Computed values

1. low-density a-InGaZnO4 model with ρ = 5.53 g·cm⁻³, O atom (bonded to 2 In and 1 Ga at 1.86 to 2.10 Å) (the higher in coupling of 2 such), sample 7, generated by quenching, no defect introduced: r2SCAN with semicore states (remark: such values missed their lab check; a learned potential made the glass) ¹⁷O NMR quadrupolar coupling parameter C_Q 6.66 MHz